interstitial H near the orthorhombic Hf0.5Zr0.5O2(100)/amorphous SiO2 interface, 4.1 Å into the orthorhombic Hf0.5Zr0.5O2 from interface 1, bonded to 1 O at charge +1, bonded to 1 Hf + 1 Zr at charge -1 by r2SCAN (remark: one site in one model; the same calculation in HSE06 missed its lab check) => Fermi energy, from the orthorhombic Hf0.5Zr0.5O2 VBM, at which charge states +1 and -1 are equally stable 3.07 eV